Computed values

r2SCAN run on Tc3Ru (P63/mmc) finished: shear elastic modulus = 169 GPa, Young's modulus = 431 GPa
r2SCAN+rVV10 run on CsZn2(BO3)F2 (P321, No. 150) finished: shear elastic modulus = 11 GPa, Young's modulus = 29.6 GPa
HSEsol run on CuAlSnSe4 (P222, No. 16) finished: calculated electronic band gap = 0.91 eV [lab value: CuAlSnSe4 (tetragonal): band gap = 1.9 eV]
r2SCAN run on LiMn2AsS (P4mm, No. 99) finished: formation energy = -0.84 eV/atom
r2SCAN+U run on FeNbO3 (Pnma, No. 62) finished: atomic volume = 11.1 Å³ per atom
PBE run on NbSeCl (R3m) finished: calculated energy gap of a single layer in vacuum = 1.27 eV
r2SCAN run on YOs (Pm-3m) finished: atomic volume = 19.7 Å³ per atom
r2SCAN+U run on Rb2NaMn3F12 (P-1) (remark: the magnetic order is undecided) finished: net magnetization = 0.67 μ_B/atom